MgGaP12ON21 [P21/m] by DD-r2SCANH with spin-orbit coupling -> calculated band gap Eg 4.1 eV
Cu7O8 [C2/m] by r2SCAN+U+rVV10 -> calculated band gap Eg 0.0 eV